Calculated properties

Rb2SeOF4 in Cmcm by DFT-r2SCAN => bulk modulus divided by modulus of rigidity 2.12, longitudinal elastic wave velocity (v$_l$) 3.33 km/s, v$_t$ 1.79 km/s, mean sound velocity v$_m$ 2.00 km/s, Debye characteristic temperature 227 K, minimum phonon thermal conductivity 0.56 W/(m·K)
LaYGeSe in R3m by r2SCAN+rVV10 (remark: metallic, and in good metals electrons carry most of the heat) => bulk modulus divided by modulus of rigidity 1.66, longitudinal elastic wave velocity (v$_l$) 4.57 km/s, v$_t$ 2.64 km/s, mean sound velocity v$_m$ 2.93 km/s, Debye characteristic temperature 290 K, minimum phonon thermal conductivity 0.61 W/(m·K)